DFT results

A C atom (in a molecule with no bond to the surface; bonded to 3 H and C; one of 3 alike) of intact adsorbed tBuNH2 on hydroxylated α-cristobalite SiO$_2$(101) (single silanols, 4.9 OH/nm²) (surface coverage 0.61 nm⁻²) was studied in HSE06 ΔSCF on r²SCAN+rVV10 geometries (remark: its lab check passed, but had no case like this), where its C 1s binding energy (referenced to the vacuum level of the adsorbate-free surface, calibrated to one measured line) equals 290.43 eV.

Within r²SCAN ΔSCF on r²SCAN+rVV10 geometries, a C atom (bonded to 3 H and Zn, and to Mo of the surface) of intact adsorbed ZnMe2 on pristine Mo(110) (surface coverage 0.89 nm⁻²) (remark: its lab check passed, but had no case like this; at best metastable, as a reacted form is lower) is found to have a C 1s binding energy (referenced to the Fermi level, calibrated to one measured line) of 283.25 eV.

Within PBEsol ΔSCF on r²SCAN+rVV10 geometries, a C atom (in C6MoO6; bonded to O and Mo, and to 3 Ta of the surface; one of 4 alike) of reacted Mo(CO)6 (split into C5MoO5 (on Ta) and CO (on Ta)) on bare θ-TaN(0001), ending in Ta (coverage 1.12 per nm²) (remark: its lab check passed, but had no case like this; the surface is metastable, as it has a lower form; other products may be lower) is found to have a C 1s binding energy (referenced to the Fermi level, calibrated to one measured line) of 284.70 eV.

Within HSE06 ΔSCF on r²SCAN+rVV10 geometries, a C atom (bonded to 2 H, O and C) of intact adsorbed EtOH on OH-terminated α-Al$_2$O$_3$(1$\bar{1}$02) with terminal and bridging OH densities of 4.1 and 4.1 nm⁻², respectively (surface coverage 0.82 nm⁻²) is found to have a C 1s binding energy (referenced to the vacuum level of the adsorbate-free surface, calibrated to one measured line) of 291.86 eV.

Within HSE06 ΔSCF on r²SCAN+rVV10 geometries, a C atom (in C4H10GaO3; bonded to 2 H, O and C) of the adsorbed product of the step O-GaEt2* + O3 → O-GaEt(CH2CH2-OOOH)* (earlier: GaEt3 binds at O-H and loses Et as C2H6) on hydroxylated β-Ga2O3(010), with 5.8 terminal OH and 5.8 bridging OH per nm² (coverage 0.73 per nm²) (remark: its lab check passed, but had no case like this; the product may have lower forms) is found to have a C 1s binding energy (referenced to the vacuum level of the adsorbate-free surface, calibrated to one measured line) of 291.58 eV.

Within HSE06 ΔSCF on r²SCAN+rVV10 geometries, a surface C atom (bonded to 3 Si, and to C of the adsorbate; 0.1 Å above the adsorbate-free surface's top heavy atom) beside intact adsorbed acetic acid on bare 4H-SiC(11-20) (coverage 0.93 per nm²) (remark: at best metastable, as a reacted form is lower) is found to have a C 1s binding energy (referenced to the vacuum level of the adsorbate-free surface, calibrated to one measured line) of 289.14 eV and an E$_B$(C 1s) − E$_B$(substrate C 1s) of 1.24 eV.

A C atom (in C3H9Si; bonded to 3 H and Si; C-Si 1.87 Å) of reacted SiMe3Cl (split into C3H9Si (on O) and Cl (on Zr)) on ZrO$_2$(001) (monoclinic, fluorinated, bridging F: 7.5 nm⁻²) (surface coverage 0.93 nm⁻²) was studied in PBEsol ΔSCF on r²SCAN+rVV10 geometries (remark: its lab check passed, but had no case like this; other products may be lower), where its C 1s binding energy (referenced to the vacuum level of the adsorbate-free surface, calibrated to one measured line) equals 289.53 eV.

Within r²SCAN ΔSCF on r²SCAN+rVV10 geometries, a C atom (bonded to H, O and 2 C) of intact adsorbed iPrOH on pristine Cu(100) (surface coverage 0.99 nm⁻²) is found to have a C 1s binding energy (referenced to the Fermi level, calibrated to one measured line) of 286.88 eV.

A C atom (bonded to 6 Ta at 2.18 to 2.24 Å; 3.1 Å from the defect's centre; 2.2 Å into the electrode from the electrode's outer plane) at a C vacancy (4.4 Å into the electrode from the electrode's outer plane) in a stack of monoclinic-phase HfO$_2$(001) capacitor with TaC(001) electrodes was studied in r²SCAN ΔSCF (remark: atoms' shifts narrowly missed their lab check; one small model of the interface; the stack has a lower, rebuilt form), where its C 1s BE (vs. E$_F$, calibrated to one measured line) equals 283.29 eV and its C 1s core-level shift relative to the mean binding energy inside the defect-free electrode equals 0.29 eV.

Within PBEsol ΔSCF on r²SCAN+rVV10 geometries, a C atom (bonded to H and 2 C) of intact adsorbed hexafluoroacetylacetone (enol) on TiN(111), with a full layer of NH in the places of the next N (coverage 1.08 per nm²) (remark: its lab check passed, but had no case like this; an idealized termination; a bond of the surface opens) is found to have a C 1s binding energy (referenced to the Fermi level, calibrated to one measured line) of 284.94 eV.

A C atom (bonded to 3 H and N; one of 6 alike) of intact adsorbed HfCp(NMe2)3 on fluorinated monoclinic HfO2(001), with 7.6 bridging F per nm² (coverage 0.95 per nm²) was studied in PBEsol ΔSCF on r²SCAN+rVV10 geometries (remark: its lab check passed, but had no case like this; one of several forms of this termination; the surface is metastable, as it has a lower form), where its C 1s binding energy (referenced to the vacuum level of the adsorbate-free surface, calibrated to one measured line) equals 290.67 eV.

A C atom (in C2H5Al; bonded to 2 H, C and Al) of the adsorbed product of the step O-H* + O-AlEt2* → (O)2AlEt* + C2H6 (earlier: AlEt3 monomer binds at O-H and loses Et as C2H6) on amorphous Ta2O5 with 4.7 OH per nm² (coverage 0.79 per nm²) was studied in r²SCAN ΔSCF on r²SCAN+rVV10 geometries (remark: its lab check passed, but had no case like this; one small patch, and a learned potential made the glass; the surface is metastable, as it has a lower form; the product may have lower forms), where its C 1s binding energy (referenced to the vacuum level of the adsorbate-free surface, calibrated to one measured line) equals 288.17 eV.